Nb3Mo3PbGe (R3, no. 146) | PET-OMAD-S (machine-learned potential) | ΔHf: -0.02 eV/atom
LiIn3P2Te2 (P-4m2, no. 115) | N12 | ΔHf: -0.33 eV/atom
C3S8 (P-1, no. 2) | r2SCAN+D3(BJ) | ΔHf: 0.11 eV/atom
NbCoCu4 (F-43m, no. 216) | r2SCAN+rVV10 (remark: doubtful: a missing or small moment may come from starting with too little spin, or none) | ΔHf: 0.13 eV/atom